Calculations on Ca2AgInSe4 in I-42m with DFT-r2SCAN yield a formation energy per atom of -1.2 eV/atom.

With DFT-PBEsol, we obtain for AgCu2AuSn2 in Cmcm (remark: without LO-TO splitting) a highest phonon wavenumber at q = 0 (without LO–TO splitting) of 203 cm-1.

With DFT-HSE06, we obtain for Sb substituting for Sn (Sb_Sn) (8-fold site) in Ni6Cu4Sn3Bi in Cm (1 in 9) a N(E) within ~0.4 eV of EF of 0.314 states/eV per atom.

With DFT-PBEsol, we obtain for Sc6As2PSb2Bi in C2/m a volume per atom of 22 A^3/atom.